First-principles data

rev-vdW-DF2 with HSE06 band edges predicts that Gd substituting for Bi in rhombohedral Bi2Te3 (using elemental reference phases for the atomic chemical potentials) (remark: the guest's 4f shell is frozen; not checked against measurements) has a formation energy for E_F in the middle of the band gap of -2.69 eV and a stable charge state q at midgap E_F of 0.00 e. r2SCAN+rVV10 on rescaled rev-vdW-DF2 geometries gives N out-diffusion at the Si/Ti-terminated Ti5Si3(0001) surface (most weakly bound atom of a 4.2 atoms/nm² N adlayer (2 per cell), the rest remaining adsorbed, from its most stable site at a depth of 2.15–4.3 Å to its most stable subsurface site within 2.15 Å of the surface) (remark: not checked against measurements; the slab may have a lower magnetic state) an overall barrier height excluding zero-point energy of 3.50 eV. r2SCAN-D4//ωB97X-D3(BJ) gives the gas-phase protolysis MoH2Cp2 + HN(CH3)2 → MoH(N(CH3)2)Cp2 + H2 (remark: the same calculation in ωB97M-V missed its lab check on transition metals' reaction enthalpies) a ΔH of reaction at 298 K of 41.8 kJ/mol. r2SCAN gives zinc blende GaN co-doped with 25% Zn and 25% Sn on the cation sites (stress-free, Ga24Zn12Sn12N48 SQS supercell, one configuration) (remark: not checked against measurements) an energy relative to the wurtzite-type (B4) structure of 1.8 meV per formula unit. r2SCAN gives Gd substituting for C in 4H-SiC (polytype 4H, site C(k), defect charge +2, unpaired electrons: 1, Gd off-site after relaxation) a Gd displacement from the ideal lattice site of 0.98 Å. r2SCAN+rVV10 on rescaled rev-vdW-DF2 geometries predicts that inward diffusion of H at the ferromagnetic Ni(111) surface (the most weakly bound atom of an adsorbed layer of 14.7 H atoms/nm² (7 per cell), with the others left on the surface, from its most stable site up to 2.15 Å deep to that 2.15 to 4.3 Å deep) (remark: not checked against measurements) has an overall barrier height excluding zero-point energy of 0.58 eV. LAK with a full core hole on r2SCAN geometries predicts that an O atom (neighbours Ga at 1.83 Å (which has 4 O), Ga at 1.85 Å (4 O), Ga at 1.85 Å (4 O)) in amorphous Ga2O3 (undefected host, quenched structure no. 8, broadening width 1 eV, energies corrected to reproduce the experimental peak in ZnO) (remark: not checked against measurements; a learned potential made the glass) has an O K-edge absorption intensity at the top of peak 1 of 2 (as a cross section) of 1.25 Mb and an O K-edge absorption cross section at the 2nd of 2 peaks of 1.10 Mb. r2SCAN on HSE06 geometries predicts that the C–Te complex (C(Si)–Te(Si)) in diamond cubic Si [Fd-3m, cubic] (charge +1, spin 1/2, about C3v symmetry, nucleus: Si with 4 Si at 2.35 to 2.36 Å, 3.35 Å from the atom with the most spin, mean of 3 alike) (remark: sensitive to the k-mesh) has a net spin within the atom's Voronoi cell of 0.031 electrons.